Simulation summary

clean Cu(100), ordered monolayer of the phosphonic acid C6H7O3P (R-PO(OH)2 → RPO3H* + ½ H2, R = phenyl), molecular coverage 3.94 nm⁻², 2 per periodic cell by optB88-vdW on rev-vdW-DF2 geometries (remark: not checked against measurements; noisy by about 0.05 eV) → substrate work function before coating 4.84 eV